Calculated properties

Hf2ZrTi2Os5Ir5Al5 (C2, #5), pair: Ir Os by a learned potential => ML-potential energy change for the most favourable interchange of two atoms (ML-relaxed cells, not DFT-relaxed) 0.04 eV, ΔE of the lowest-energy other atomic arrangement vs. the reference crystal by machine-learning force field (minimal cells, or any cell if clearly more stable than the reference, MLFF-relaxed and not DFT-relaxed) 1 meV atom⁻¹
Ga5Al3TiO14 (P1), pair: Al Ga by a learned potential => ML-potential energy change for the most favourable interchange of two atoms (ML-relaxed cells, not DFT-relaxed) -0.06 eV, ΔE of the lowest-energy other atomic arrangement vs. the reference crystal by machine-learning force field (minimal cells, or any cell if clearly more stable than the reference, MLFF-relaxed and not DFT-relaxed) -7 meV atom⁻¹
Cu7Zr16N16Se12 (R3m, #160), pair: Cu Zr by a learned potential => ML-potential energy change for the most favourable interchange of two atoms (ML-relaxed cells, not DFT-relaxed) 4.39 eV, ΔE of the lowest-energy other atomic arrangement vs. the reference crystal by machine-learning force field (minimal cells, or any cell if clearly more stable than the reference, MLFF-relaxed and not DFT-relaxed) 82 meV atom⁻¹
Ba2HoGaSe5 (Cmc21, #36), pair: Ga Ho by a learned potential => ML-potential energy change for the most favourable interchange of two atoms (ML-relaxed cells, not DFT-relaxed) 1.40 eV, ΔE of the lowest-energy other atomic arrangement vs. the reference crystal by machine-learning force field (minimal cells, or any cell if clearly more stable than the reference, MLFF-relaxed and not DFT-relaxed) 82 meV atom⁻¹